First-principles data

Crystal	Space group	System	Theory	Remark	Result
hydroxylated α-cristobalite SiO2(101) (single silanols, 4.9 OH/nm²)	-	band of the symmetric N-H stretch of NH2 bonded to Hf (one mode per cell) at the reacting site after the step O-HfBr3* + NH3 → O-HfBr2(NH2)* + HBr (earlier: HfBr4 binds at O-H and loses Br as HBr), 1.6 nm² supercell	rev-vdW-DF2	not checked against measurements; the product may have lower forms	absolute IR intensity A per cell (E-field perpendicular to the surface) 0.8 km/mol
amorphous HfO2 surface at a coverage of 6.7 OH per nm²	-	Si atom (bonded to 3 H and N) of intact adsorbed SiH3(NMe2), surface coverage 0.84 nm⁻²	r2SCAN on r2SCAN+rVV10 geometries	one small patch, and a learned potential made the glass	Q_Bader of Si (ground state) 2.72 e; q_Bader(Si) with the core hole (hole charge included) 1.95 e; Bader electrons gained by the adsorbate upon core-hole creation (overestimates the charge transfer) 0.14
c-Si	-	Zn substitutional paired with a Sn substitutional, lowest-energy configuration for each charge state	DD-r2SCAN	-	(1-/2-) charge transition level above the VBM 0.92 eV; linear pressure coefficient of ε(-1/-2) − E_VBM 0 meV/GPa; ∂(E_CBM − ε(-1/-2))/∂P -17 meV/GPa
Nb	Im-3m	in tension along [100], other stresses relaxed	r²SCAN	past the first instability in r2SCAN	volume change at 5% tensile strain 1.7 %
theta-Al2O3	-	H in an interstitial position paired with O-site N, charge -1, spin 1/2, on the O site with 3 Al at a mean 1.83 Å, about Cs symmetry, nucleus: O with 3 Al at 1.79 to 1.86 Å, 2.39 Å from the atom with the most spin, mean of 2 alike	r2SCAN on HSE06 geometries	this charge is never the stable one	oxygen-17 quadrupole coupling constant (QCC) 2.79 MHz; Voronoi atomic spin population ρ 0.036 electrons
RuCl4(ads) on Cl-precovered Ru(0001) with an Cl areal density of 5.9 × 10^14 cm⁻²	-	1.02 nm² surface supercell	rev-vdW-DF2	an adsorbed state may be short-lived	shortest Ru_ads–Ru_surf distance 2.32 Å; shortest Cl–Ru bond length between adsorbate and surface 2.38 Å; longest Ru-Cl bond length in the adsorbate 2.39 Å
Si2CN4	Aea2	Si-site vanadium, growth conditions Δμ_V = -2.71 eV and Δμ_Si = -2.98 eV, measured from the elemental solids or gases	r2SCAN with HSE06 band edges	the host itself is unstable; the chemical potentials are unsure; not checked against measurements	defect formation energy ΔH_D,q (q = +1, E_F = E_V) -0.51 eV; defect formation energy ΔH_D,q (q = 0, E_F = E_V) 1.29 eV; defect formation energy ΔH_D,q (q = -1, E_F = E_V) 4.38 eV; defect formation energy ΔH_D,q (q = -2, E_F = E_V) 9.61 eV; defect formation energy at mid-gap 1.29 eV
Ta substituting on the Si site at the (211) twin interface in C11b-type MoSi2	-	solute at its minimum-energy site, area per solute 0.85 nm²	r²SCAN	-	shortest Ta-Si distance from the solute 2.64 Å; shortest Ta-Mo distance from the solute 2.69 Å; net Bader charge of the Ta solute 1.04 e; Hirshfeld magnetic moment of the Ta solute 0.00 μB; Voronoi volume of the Ta solute 15.6 Å3
CH4 at the β-Si3N4(0001) surface, 6.0 Si–H bonds and 6.0 NH per nm²	-	non-dissociative adsorption, θ = 0.67 nm⁻²	RPBE-D3//r2SCAN+rVV10	not checked against measurements	ΔE_ads (negative means binding) -0.20 eV
ALD surface step RhCl(CO)2* + H* → Rh(CO)2* + HCl* on Rh(211) with 11.2 nm⁻² of preadsorbed H	-	1.07 nm² surface supercell	rev-vdW-DF2	the barrier may be too low, as DFT didn't follow the whole path; DFT didn't follow the whole path	Rh-Cl separation at the saddle point for the dissociating bond 3.77 Å; transition-state Cl–H distance for the bond being formed 1.31 Å; modulus of the imaginary harmonic frequency of the transition structure on a rigid slab 135 cm-1; net Bader charge of the adsorbate at the transition state -0.10 e; zero-point vibrational energy correction to the forward reaction barrier -0.01 eV
a free-standing (110) film of 6 cation layers cut from rutile (P42/mnm) TiO2	-	2×1 cell, bare, doped with 1 N for O and 1 F for O per 38 Å² cell, dopants in the middle layers	r2SCAN+rVV10	not checked against measurements	mean cation coordination number of F 3; average bond length around fluorine 2.100 Å; ⟨q_Bader⟩ of F -0.79 e; mean cation coordination number of N 3; average bond length around nitrogen 1.890 Å; ⟨q_Bader⟩ of N -1.32 e
Cl-dosed clean Cu(111), 9.1 Cl atoms/nm²	-	one impact of a neutral 15 eV Ar atom, θ = 0°, impact point 0.1 Å from the uppermost Cu atom, impact parameters 1.83 Å and 1.97 Å to two Cl atoms at +1.6 Å and +1.6 Å relative to the top, T_s = 0 K	r2SCAN molecular dynamics	not checked against measurements; one trajectory, not a mean	kinetic energy of the reflected argon atom 0.53 eV; kinetic energy of reflected argon normalised to its impact energy (E/E_0) 3.6 %; θ_f (scattered Ar, from normal) 2 deg; angle between the incident and final velocities of the scattered Ar 178 deg
Ru solute at the Σ11 (113)/[1-10] symmetrical tilt grain boundary of bcc Mo	-	area per solute atom of 0.99 nm²	RPBE	the same calculation in r2SCAN missed its lab check	min E_seg vs. substitutional solute in bulk Mo (E_seg < 0: segregation favored) -1.00 eV
HfO2/SiO2 on Si(110)	-	O atom (bonded to 3 Hf at 2.01 to 2.04 Å; 2.2 Å from the defect's centre; 1.3 Å into the amorphous HfO2 from the SiO2/HfO2 interface nearest the channel's upper face) at an O vacancy (charge 0; 0.6 Å into the amorphous SiO2 from the SiO2/HfO2 interface nearest the channel's upper face) in a stack	HSE06 ΔSCF	atoms' shifts narrowly missed their lab check; one small model of the interface	O 1s chemical shift relative to the same atom in the absence of the defect 0.25 eV
decomposition of surface-bound Ir(CH2CHCH2)(CO)3 to surface-bound Ir(CH2CHCH)(CO)3 and H on Ir(111) with 3.1 coadsorbed CH2CHCH2 per nm²	-	1.61 nm² surface supercell	rev-vdW-DF2	the barrier may be far too high, as the path may not begin at the reactant's lowest pose	C-H separation at the saddle point for the dissociating bond 1.47 Å; modulus of the imaginary harmonic frequency of the transition structure on a rigid slab 641 cm-1; net Bader charge of the adsorbate at the transition state -0.63 e; zero-point vibrational energy correction to the forward reaction barrier -0.16 eV